{"formula": "initially bare Si(100), with buckled dimers (p(2×2)), then modified (added HF: 3.4 per nm²)", "case": "recoil ejection of SiF from the surface, kick along the outward normal to the group SiF as a whole, which has 3 Si-Si bonds to the surface and whose Si lies 1.51 Å below the highest atom, 1.18 nm² cell at 0 K, one trajectory after a recoil of 8.667 eV", "xc": "r²SCAN molecular dynamics", "magnetic moment summed over the atomic spheres of the SiF at 100.3 fs [μ_B]": 0.00, "magnetic moment summed over the atomic spheres of the SiF at 127.3 fs [μ_B]": 0.21, "magnetic moment summed over the atomic spheres of the SiF at 158.8 fs [μ_B]": 0.27}